Calculated properties

When interstitial Cu at the Σ5 (310)[001] symmetric tilt grain boundary in diamond-cubic Si (most stable site, charge +1, one solute atom per 0.94 nm²) is calculated with r2SCAN meta-GGA (remark: no finite-size charge correction), the solute-to-nearest-Si distance for the Cu solute is 2.43 Å, the Q_Bader(Cu solute) is 0.16 e and the V_Voronoi of the Cu solute is 16.9 Å3.